Computed values

Task: estimate the r2SCAN+rVV10 result for a free-standing (101) film of 3 cation layers cut from non-polar orthorhombic (Pbcn) ZrO2 (indexed on a 5.0 × 5.6 × 5.2 Å cell, bare) (remark: this method missed its lab check; the Pbcn crystal isn't quite a minimum; the film left that phase as it relaxed, and what it became depends on the search).
Answer: cation layer 1–2 spacing change vs. bulk (layer 1 on the higher-E$_{vac}$ side) 24.0 % and cation layer 2–3 spacing change vs. bulk (layer 1 on the higher-E$_{vac}$ side) -34.2 %

Task: estimate the r2SCAN+rVV10 result for a freestanding (001)-oriented tetragonal HfO$_2$ (P42/nmc) thin film with a thickness of 6 cation layers (indexed on a 3.6 × 3.6 × 5.2 Å cell, with 1 H2O taken up on each face per 25 Å² cell) (remark: not checked against measurements; the film left that phase as it relaxed, and what it became depends on the search).
Answer: deviation of the cation interplanar spacing d_1,2 from its bulk value (planes indexed from the surface, averaged over the two film surfaces) 1.1 %, deviation of the cation interplanar spacing d_2,3 from its bulk value (planes indexed from the surface, averaged over the two film surfaces) 1.5 % and deviation of the cation interplanar spacing d_3,4 from its bulk value (planes indexed from the surface, averaged over the two film surfaces) 1.3 %